First-principles data

PBEsol + Boltzmann transport with a constant mean free path gives NbRhSi (Pnma) (r²SCAN geometry, b < a < c setting) (remark: not checked against measurements) a Δρ⊥/ρ0 (orbital, averaged over three axes, Bλ = 100 T·nm) of 2.6 %, a Δρ⊥/ρ0 (orbital, averaged over three axes, Bλ = 1000 T·nm) of 87 %, a relative resistivity change from orbital motion in a longitudinal magnetic field, averaged over three axes at Bℓ = 100 T nm of 1.1 % and a relative resistivity change from orbital motion in a longitudinal magnetic field, averaged over three axes at Bℓ = 1000 T nm of 23 %.

PBEsol + Boltzmann transport with a constant mean free path predicts that TaRh₂ (Pnma) (r²SCAN geometry, b < a < c setting) (remark: not checked against measurements) has a Δρ⊥/ρ0 (orbital, averaged over three axes, Bλ = 100 T·nm) of 2.7 %, a Δρ⊥/ρ0 (orbital, averaged over three axes, Bλ = 1000 T·nm) of 83 %, a relative resistivity change from orbital motion in a longitudinal magnetic field, averaged over three axes at Bℓ = 100 T nm of 0.98 % and a relative resistivity change from orbital motion in a longitudinal magnetic field, averaged over three axes at Bℓ = 1000 T nm of 19 %.

r2SCAN + spin-orbit coupling + Boltzmann transport with a constant mean free path predicts that filled skutterudite LaRu₄P₁₂ (geometry optimized at the r²SCAN level) (remark: not checked against measurements) has a Δρ⊥/ρ0 (orbital, averaged over three axes, Bλ = 100 T·nm) of 0.90 %, a Δρ⊥/ρ0 (orbital, averaged over three axes, Bλ = 1000 T·nm) of 29 %, a relative resistivity change from orbital motion in a longitudinal magnetic field, averaged over three axes at Bℓ = 100 T nm of 0.49 % and a relative resistivity change from orbital motion in a longitudinal magnetic field, averaged over three axes at Bℓ = 1000 T nm of 15 %.

LAK + Boltzmann transport with a constant mean free path predicts that B2 CaCd (geometry optimized at the r²SCAN level) (remark: not checked against measurements) has a Δρ⊥/ρ0 (orbital, averaged over three axes, Bλ = 100 T·nm) of 1.8 %, a Δρ⊥/ρ0 (orbital, averaged over three axes, Bλ = 1000 T·nm) of 30 %, a relative resistivity change from orbital motion in a longitudinal magnetic field, averaged over three axes at Bℓ = 100 T nm of 0.33 % and a relative resistivity change from orbital motion in a longitudinal magnetic field, averaged over three axes at Bℓ = 1000 T nm of 5.1 %.

PBEsol + Boltzmann transport with a constant mean free path predicts that Nb3Te4 (P63/m) (r2SCAN structure) (remark: not checked against measurements; without dispersion, so weakly bound layers or chains may lie too far apart) has a Δρ⊥/ρ0 (orbital, averaged over three axes, Bλ = 100 T·nm) of 1.2 %, a Δρ⊥/ρ0 (orbital, averaged over three axes, Bλ = 1000 T·nm) of 42 %, a relative resistivity change from orbital motion in a longitudinal magnetic field, averaged over three axes at Bℓ = 100 T nm of 0.60 % and a relative resistivity change from orbital motion in a longitudinal magnetic field, averaged over three axes at Bℓ = 1000 T nm of 19 %.

LAK + Boltzmann transport with a constant mean free path predicts that Heusler YPd₂Sn (geometry optimized at the r²SCAN level) (remark: not checked against measurements; the lattice has imaginary phonons at 295 K in one or more functionals) has a Δρ⊥/ρ0 (orbital, averaged over three axes, Bλ = 100 T·nm) of 1.2 %, a Δρ⊥/ρ0 (orbital, averaged over three axes, Bλ = 1000 T·nm) of 35 %, a relative resistivity change from orbital motion in a longitudinal magnetic field, averaged over three axes at Bℓ = 100 T nm of 0.94 % and a relative resistivity change from orbital motion in a longitudinal magnetic field, averaged over three axes at Bℓ = 1000 T nm of 24 %.

r2SCAN + spin-orbit coupling + Boltzmann transport with a constant mean free path predicts that SrBi3 (Pm-3m) (r2SCAN structure) (remark: not checked against measurements; without dispersion, so weakly bound layers or chains may lie too far apart) has a Δρ⊥/ρ0 (orbital, averaged over three axes, Bλ = 100 T·nm) of 1.6 %, a Δρ⊥/ρ0 (orbital, averaged over three axes, Bλ = 1000 T·nm) of 33 %, a relative resistivity change from orbital motion in a longitudinal magnetic field, averaged over three axes at Bℓ = 100 T nm of 0.71 % and a relative resistivity change from orbital motion in a longitudinal magnetic field, averaged over three axes at Bℓ = 1000 T nm of 12 %.

PBEsol + Boltzmann transport with a constant mean free path gives CuAl2-type AgIn₂ (geometry optimized at the r²SCAN level) (remark: not checked against measurements) a Δρ⊥/ρ0 (orbital, averaged over three axes, Bλ = 100 T·nm) of 3.6 %, a Δρ⊥/ρ0 (orbital, averaged over three axes, Bλ = 1000 T·nm) of 77 %, a relative resistivity change from orbital motion in a longitudinal magnetic field, averaged over three axes at Bℓ = 100 T nm of 2.1 % and a relative resistivity change from orbital motion in a longitudinal magnetic field, averaged over three axes at Bℓ = 1000 T nm of 33 %.

PBEsol + Boltzmann transport with a constant mean free path gives TaMo2B2 (P4/mbm) (r2SCAN structure) (remark: not checked against measurements) a Δρ⊥/ρ0 (orbital, averaged over three axes, Bλ = 100 T·nm) of 1.8 %, a Δρ⊥/ρ0 (orbital, averaged over three axes, Bλ = 1000 T·nm) of 33 %, a relative resistivity change from orbital motion in a longitudinal magnetic field, averaged over three axes at Bℓ = 100 T nm of 0.88 % and a relative resistivity change from orbital motion in a longitudinal magnetic field, averaged over three axes at Bℓ = 1000 T nm of 15 %.

HSE06 + Boltzmann transport with a constant mean free path gives SrPt2As2 (P21/c) (r2SCAN structure, axes b < c < a) (remark: not checked against measurements) a Δρ⊥/ρ0 (orbital, averaged over three axes, Bλ = 100 T·nm) of 5.4 %, a Δρ⊥/ρ0 (orbital, averaged over three axes, Bλ = 1000 T·nm) of 100 %, a relative resistivity change from orbital motion in a longitudinal magnetic field, averaged over three axes at Bℓ = 100 T nm of 3.1 % and a relative resistivity change from orbital motion in a longitudinal magnetic field, averaged over three axes at Bℓ = 1000 T nm of 38 %.

r2SCAN + spin-orbit coupling + Boltzmann transport with a constant mean free path gives Pt₂Ga (Pmma) (r²SCAN geometry, b < c < a setting) (remark: not checked against measurements) a Δρ⊥/ρ0 (orbital, averaged over three axes, Bλ = 100 T·nm) of 3.6 %, a Δρ⊥/ρ0 (orbital, averaged over three axes, Bλ = 1000 T·nm) of 100 %, a relative resistivity change from orbital motion in a longitudinal magnetic field, averaged over three axes at Bℓ = 100 T nm of 0.60 % and a relative resistivity change from orbital motion in a longitudinal magnetic field, averaged over three axes at Bℓ = 1000 T nm of 7.4 %.

r2SCAN + Boltzmann transport with a constant mean free path gives CsCl-type CaTl (Pm3̄m) (geometry optimized at the r²SCAN level) (remark: not checked against measurements) a Δρ⊥/ρ0 (orbital, averaged over three axes, Bλ = 100 T·nm) of 1.4 %, a Δρ⊥/ρ0 (orbital, averaged over three axes, Bλ = 1000 T·nm) of 28 %, a relative resistivity change from orbital motion in a longitudinal magnetic field, averaged over three axes at Bℓ = 100 T nm of 0.20 % and a relative resistivity change from orbital motion in a longitudinal magnetic field, averaged over three axes at Bℓ = 1000 T nm of 3.0 %.

HSE06 + Boltzmann transport with a constant mean free path predicts that K2Ni12As7 (P-6) (r2SCAN structure) (remark: not checked against measurements) has a Δρ⊥/ρ0 (orbital, averaged over three axes, Bλ = 100 T·nm) of 2.5 %, a Δρ⊥/ρ0 (orbital, averaged over three axes, Bλ = 1000 T·nm) of 77 %, a relative resistivity change from orbital motion in a longitudinal magnetic field, averaged over three axes at Bℓ = 100 T nm of 1.2 % and a relative resistivity change from orbital motion in a longitudinal magnetic field, averaged over three axes at Bℓ = 1000 T nm of 28 %.

HSE06 + Boltzmann transport with a constant mean free path predicts that BaPtSi (P2₁3) (geometry optimized at the r²SCAN level) (remark: not checked against measurements) has a Δρ⊥/ρ0 (orbital, averaged over three axes, Bλ = 100 T·nm) of 0.95 %, a Δρ⊥/ρ0 (orbital, averaged over three axes, Bλ = 1000 T·nm) of 47 %, a relative resistivity change from orbital motion in a longitudinal magnetic field, averaged over three axes at Bℓ = 100 T nm of 0.51 % and a relative resistivity change from orbital motion in a longitudinal magnetic field, averaged over three axes at Bℓ = 1000 T nm of 16 %.

r2SCAN + spin-orbit coupling + Boltzmann transport with a constant mean free path gives Lu₄B₃C₄ (P1̄) (structure optimized with r2SCAN, axes chosen so that c > b > a) (remark: not checked against measurements) a Δρ⊥/ρ0 (orbital, averaged over three axes, Bλ = 100 T·nm) of 1.2 %, a Δρ⊥/ρ0 (orbital, averaged over three axes, Bλ = 1000 T·nm) of 42 %, a relative resistivity change from orbital motion in a longitudinal magnetic field, averaged over three axes at Bℓ = 100 T nm of 0.59 % and a relative resistivity change from orbital motion in a longitudinal magnetic field, averaged over three axes at Bℓ = 1000 T nm of 18 %.

r2SCAN + Boltzmann transport with a constant mean free path predicts that V₂P (divanadium phosphide) (Pnma) (r²SCAN geometry, b < a < c setting) (remark: not checked against measurements) has a Δρ⊥/ρ0 (orbital, averaged over three axes, Bλ = 100 T·nm) of 2.4 %, a Δρ⊥/ρ0 (orbital, averaged over three axes, Bλ = 1000 T·nm) of 50 %, a relative resistivity change from orbital motion in a longitudinal magnetic field, averaged over three axes at Bℓ = 100 T nm of 1.3 % and a relative resistivity change from orbital motion in a longitudinal magnetic field, averaged over three axes at Bℓ = 1000 T nm of 23 %.

PBEsol + Boltzmann transport with a constant mean free path predicts that Nb2CAs MAX phase (P63/mmc) (r2SCAN structure) (remark: not checked against measurements) has a Δρ⊥/ρ0 (orbital, averaged over three axes, Bλ = 100 T·nm) of 0.78 %, a Δρ⊥/ρ0 (orbital, averaged over three axes, Bλ = 1000 T·nm) of 27 %, a relative resistivity change from orbital motion in a longitudinal magnetic field, averaged over three axes at Bℓ = 100 T nm of 0.48 % and a relative resistivity change from orbital motion in a longitudinal magnetic field, averaged over three axes at Bℓ = 1000 T nm of 14 %.

r2SCAN + spin-orbit coupling + Boltzmann transport with a constant mean free path predicts that YAu₂ (I4/mmm) (geometry optimized at the r²SCAN level) (remark: not checked against measurements) has a Δρ⊥/ρ0 (orbital, averaged over three axes, Bλ = 100 T·nm) of 0.43 %, a Δρ⊥/ρ0 (orbital, averaged over three axes, Bλ = 1000 T·nm) of 20 %, a relative resistivity change from orbital motion in a longitudinal magnetic field, averaged over three axes at Bℓ = 100 T nm of 0.25 % and a relative resistivity change from orbital motion in a longitudinal magnetic field, averaged over three axes at Bℓ = 1000 T nm of 12 %.

r2SCAN + Boltzmann transport with a constant mean free path predicts that BaPdSi₃ (I4mm) (geometry optimized at the r²SCAN level) (remark: not checked against measurements) has a Δρ⊥/ρ0 (orbital, averaged over three axes, Bλ = 100 T·nm) of 1.2 %, a Δρ⊥/ρ0 (orbital, averaged over three axes, Bλ = 1000 T·nm) of 36 %, a relative resistivity change from orbital motion in a longitudinal magnetic field, averaged over three axes at Bℓ = 100 T nm of 0.63 % and a relative resistivity change from orbital motion in a longitudinal magnetic field, averaged over three axes at Bℓ = 1000 T nm of 15 %.

r2SCAN + spin-orbit coupling + Boltzmann transport with a constant mean free path predicts that D022-TiGa3 (I4/mmm) (r2SCAN structure) (remark: not checked against measurements) has a Δρ⊥/ρ0 (orbital, averaged over three axes, Bλ = 100 T·nm) of 0.52 %, a Δρ⊥/ρ0 (orbital, averaged over three axes, Bλ = 1000 T·nm) of 22 %, a relative resistivity change from orbital motion in a longitudinal magnetic field, averaged over three axes at Bℓ = 100 T nm of 0.23 % and a relative resistivity change from orbital motion in a longitudinal magnetic field, averaged over three axes at Bℓ = 1000 T nm of 9.0 %.

HSE06 + Boltzmann transport with a constant mean free path gives Ca₄Rh₃H₁₂ (Im3̄m) (geometry optimized at the r²SCAN level) (remark: not checked against measurements) a Δρ⊥/ρ0 (orbital, averaged over three axes, Bλ = 100 T·nm) of 1.6 %, a Δρ⊥/ρ0 (orbital, averaged over three axes, Bλ = 1000 T·nm) of 28 %, a relative resistivity change from orbital motion in a longitudinal magnetic field, averaged over three axes at Bℓ = 100 T nm of 0.22 % and a relative resistivity change from orbital motion in a longitudinal magnetic field, averaged over three axes at Bℓ = 1000 T nm of 1.5 %.

r2SCAN + spin-orbit coupling + Boltzmann transport with a constant mean free path predicts that L21 Ni₂HfAl (geometry optimized at the r²SCAN level) (remark: not checked against measurements) has a Δρ⊥/ρ0 (orbital, averaged over three axes, Bλ = 100 T·nm) of 0.98 %, a Δρ⊥/ρ0 (orbital, averaged over three axes, Bλ = 1000 T·nm) of 37 %, a relative resistivity change from orbital motion in a longitudinal magnetic field, averaged over three axes at Bℓ = 100 T nm of 0.45 % and a relative resistivity change from orbital motion in a longitudinal magnetic field, averaged over three axes at Bℓ = 1000 T nm of 9.3 %.

LAK + Boltzmann transport with a constant mean free path predicts that CsK2 (P63/mmc) (r2SCAN structure) (remark: not checked against measurements) has a Δρ⊥/ρ0 (orbital, averaged over three axes, Bλ = 100 T·nm) of 6.0 %, a Δρ⊥/ρ0 (orbital, averaged over three axes, Bλ = 1000 T·nm) of 110 %, a relative resistivity change from orbital motion in a longitudinal magnetic field, averaged over three axes at Bℓ = 100 T nm of 2.9 % and a relative resistivity change from orbital motion in a longitudinal magnetic field, averaged over three axes at Bℓ = 1000 T nm of 37 %.

r2SCAN + spin-orbit coupling + Boltzmann transport with a constant mean free path gives beta-tantalum hemihydride (structure optimized with r2SCAN, axes chosen so that c > b > a) (remark: not checked against measurements) a Δρ⊥/ρ0 (orbital, averaged over three axes, Bλ = 100 T·nm) of 0.51 %, a Δρ⊥/ρ0 (orbital, averaged over three axes, Bλ = 1000 T·nm) of 18 %, a relative resistivity change from orbital motion in a longitudinal magnetic field, averaged over three axes at Bℓ = 100 T nm of 0.18 % and a relative resistivity change from orbital motion in a longitudinal magnetic field, averaged over three axes at Bℓ = 1000 T nm of 7.3 %.